First-principles data

1. Br3LiSn (010) surface [P2_1/m], 4.3 Å thick film: MS-PBEl ionization potential 6.29 eV